Formula & Space group & Case & Theory & VBM depth below vacuum [eV] \\
\hline
hexagonal KAuTe(112̄4) surface & P6₃/mmc & - & r²SCAN & 4.04 \\
monoclinic manganese metasilicate (MnSiO₃) & C2/c & (110) surface plane & r²SCAN & 5.73 \\
LaMoO4 & C2/c & (010) surface & r²SCAN+U & 4.74 \\
calcium magnesium orthosilicate olivine(100) surface & - & - & r²SCAN & 3.95 \\
monoclinic KYSiS₄(001) surface & P2₁ & - & r²SCAN & 4.46 \\
tetragonal Cs₂CaH₄(001) surface & I4/mmm & - & r²SCAN+rVV10 & 3.69 \\
orthorhombic NaScTiO₄(010) surface & Pmc2₁ & - & r²SCAN & 6.50 \\
monoclinic Ca₄MnO₅(312̄) surface & C2/m & - & r²SCAN+U & 3.42 \\